Compound & Case & Method & Nearest-neighbor Se-Al distance (charge state 0) [Å] & Selenium displacement from the lattice site in the 0 charge state [Å] \\
\hline
MgAl$_{2}$O$_{4}$ spinel & Se$_{O}$ & DD-RSH-CAM & 2.31 & 0.46 \\